Task: estimate the r²SCAN result for Ti3Ta2C4 (space group C2/m, No. 12).
Answer: phonon-limited resistivity at 300 K 28.9 μΩ cm

Task: estimate the r²SCAN result for Zr4TaN4 (space group I4/m).
Answer: phonon-limited resistivity at 300 K 40.2 μΩ cm

Task: estimate the r²SCAN result for Ta4C3 (space group R3m, No. 160).
Answer: phonon-limited resistivity at 300 K 64.3 μΩ cm
Experiment gives TaC0.75 (alloy, γ, Fm-3m) a resistivity of 110.8 μΩ cm.

Task: estimate the GGA-PBEsol result for LaZnC (space group C2/m, No. 12).
Answer: phonon-limited resistivity at 300 K 67.9 μΩ cm

Q: What does r²SCAN give for Ca4Cu (space group C2/m, No. 12)?
A: The phonon-limited resistivity at 300 K is 21.9 μΩ cm.

Q: What does r²SCAN give for rock-salt tantalum(IV) carbide?
A: The phonon-limited resistivity at 300 K is 19.2 μΩ cm.
Experiment gives it a resistivity of 25 μΩ cm (298 K).

Q: What does GGA-PBEsol give for Sc2PdCu2 (space group I4/mmm, No. 139)?
A: The phonon-limited resistivity at 300 K is 14.4 μΩ cm.

Task: estimate the r²SCAN result for Zr6ZnBi2 (space group P-62m, No. 189).
Answer: phonon-limited resistivity at 300 K 43.5 μΩ cm

Q: What does r²SCAN give for Hf3ZrN4 (space group Pm-3m, No. 221)?
A: The phonon-limited resistivity at 300 K is 15.1 μΩ cm.

Task: estimate the r²SCAN result for CaAg10Zn2 (space group Fmmm, No. 69).
Answer: phonon-limited resistivity at 300 K 8.6 μΩ cm

Task: estimate the r²SCAN result for Er6BeS5 (space group C2/m).
Answer: phonon-limited resistivity at 300 K 27.2 μΩ cm

Task: estimate the GGA-PBEsol result for LaNi2GeAs (space group P4/nmm, No. 129).
Answer: phonon-limited resistivity at 300 K 22.7 μΩ cm

Q: What does r²SCAN give for LaRhSn (space group P-62m, No. 189)?
A: The phonon-limited resistivity at 300 K is 116.0 μΩ cm.

Q: What does r²SCAN give for Tl2Sc3Te6 (space group C2/m, No. 12)?
A: The phonon-limited resistivity at 300 K is 56.9 μΩ cm.

Task: estimate the r²SCAN result for HfZrN2 (space group P4/mmm, No. 123).
Answer: phonon-limited resistivity at 300 K 14.7 μΩ cm

Task: estimate the r²SCAN result for ZrIn (space group P4/mmm).
Answer: phonon-limited resistivity at 300 K 14.9 μΩ cm

Task: estimate the r²SCAN result for Ti3ZnN (space group Cmcm, No. 63).
Answer: phonon-limited resistivity at 300 K 44.0 μΩ cm

Q: What does r²SCAN give for Ti2GeN (space group P63/mmc, No. 194)?
A: The phonon-limited resistivity at 300 K is 19.4 μΩ cm.

Task: estimate the r²SCAN result for CuAs (space group P63/mmc).
Answer: phonon-limited resistivity at 300 K 16.9 μΩ cm

Q: What does r²SCAN give for La3Pd5 (space group Cmcm)?
A: The phonon-limited resistivity at 300 K is 64.5 μΩ cm.

Q: What does r²SCAN give for TaMoBeB (space group Amm2)?
A: The phonon-limited resistivity at 300 K is 18.8 μΩ cm.

Task: estimate the r²SCAN result for NdZrH4 (space group P4/mmm, No. 123).
Answer: phonon-limited resistivity at 300 K 18.6 μΩ cm

Q: What does r²SCAN give for Y6RhS5 (space group C2/m, No. 12)?
A: The phonon-limited resistivity at 300 K is 102.1 μΩ cm.

Q: What does GGA-PBEsol give for La2Cu2Ga (space group Immm, No. 71)?
A: The phonon-limited resistivity at 300 K is 114.7 μΩ cm.